| crystal | space group | case | method | remark | result |
|---|---|---|---|---|---|
| CrSBr | P-3m1 | (0001) surface | r2SCAN+rVV10 | - | surface energy 0.13 J/m² |
| Zr2Mn3Au | P63/mmc, No. 194 | - | r2SCAN meta-GGA | - | bulk modulus 109 GPa |
| AlSi3 | P63/mmc, No. 194 | - | r2SCAN meta-GGA | - | magnetic moment 0.00 μB per atom |
| CrMn2Co3B3 | Pmma | - | r2SCAN meta-GGA | - | formation energy -0.32 eV per atom |
| iron germanide (FeGe) | P4/mmm, No. 123 | - | r2SCAN meta-GGA | - | density 8.43 g/cm³; energy above competing phases 346 meV/atom; cohesive energy 3.98 eV/atom; states at Fermi level 0.52 per eV per atom |
| NaMnVF7 | Cc, No. 9 | - | r2SCAN+U | the magnetic order is undecided | magnetic moment 0.00 μB per atom |
| CuVO3 | R3c | - | r2SCAN+U | - | largest atomic moment 0.65 μB; magnetisation 0.00 T |
| Mn5Co2Al | Pmn21, No. 31 | - | r2SCAN meta-GGA | - | largest atomic moment 3.52 μB; magnetisation 0.00 T; size of the spin polarisation at Fermi level 0.00 % |
| Ni3BiN | Pm-3m, No. 221 | - | r2SCAN+rVV10 | - | magnetic moment 0.00 μB per atom |
| PrCo2As2 | I4/mmm, No. 139 | - | r2SCAN meta-GGA | 4f moments left out; the magnetic order is undecided | magnetic moment 0.38 μB per atom |
| Co3SiC | Cmcm, No. 63 | - | DFT (PBEsol) | - | shear modulus 82 GPa; Young's modulus 221 GPa |
| NbSeO4 | P21/c | - | r2SCAN+rVV10 | - | density 4.25 g/cm³; energy above competing phases 153 meV/atom; cohesive energy 5.33 eV/atom |